Simulation summary

According to ωB97X-D3(BJ), the reactant complex of the gas-phase abstraction Pt(CH3)2(cod) + O → Pt(cyclo[CH2CH2CHCHCH2CHCHCH])(CH3)2 + OH (triplet; cod: 1,5-cyclooctadiene) has a scissile C–H bond distance of 1.10 Å, a C-H Mayer bond order (bond broken by the reaction) of 0.92, a r_O–H (bond formed during the reaction) of 2.50 Å and a Mayer bond order for the oxygen–hydrogen bond established in the course of the reaction of 0.00.
At the ωB97X-D3(BJ) level, the reactant complex of the gas-phase abstraction Cu(Me-amd) + OH → Cu(CH3NC(CH3)NCH2) + H2O (doublet; Me-amd: N,N'-dimethylacetamidinate) shows a scissile C–H bond distance of 1.10 Å, a C-H Mayer bond order (bond broken by the reaction) of 0.97, a r_O–H (bond formed during the reaction) of 4.32 Å and a Mayer bond order for the oxygen–hydrogen bond established in the course of the reaction of 0.00.
At the ωB97X-D3(BJ) level, the transition state of the gas-phase abstraction Ir(Me-amd)(CO)2 + CH3 → Ir(CH3NC(CH2)NCH3)(CO)2 + CH4 (doublet path; Me-amd: N,N'-dimethylacetamidinate) shows a bond-breaking C···H distance of 1.30 Å, a C–H Mayer BO (bond being broken) of 0.55, a length of the developing carbon–hydrogen bond of 1.39 Å and a MBO(C···H) for the bond being formed of 0.50.
At the ωB97X-D3(BJ) level, the transition state of the gas-phase oxidative addition Ir(C2H4)(acac) + CH4 → IrH(C2H4)(acac)(CH3) (singlet path, step 2 of 2; acac: acetylacetonate) shows a scissile C–H bond distance of 1.40 Å, a C-H Mayer bond order (bond broken by the reaction) of 0.41, a r_Ir–C (bond formed during the reaction) of 2.16 Å, a Mayer bond order for the iridium–carbon bond established in the course of the reaction of 0.64, a r_Ir–H (bond formed during the reaction) of 1.59 Å and a Mayer bond order for the iridium–hydrogen bond established in the course of the reaction of 0.62.